First-principles data

Calculations on NaAlP$_{2}$S$_{6}$ (space group Fdd2) with DFT-r2SCAN yield a density of 2.14 g/cm³, an energy above competing phases of -34 meV/atom and a cohesive energy of 3.69 eV/atom.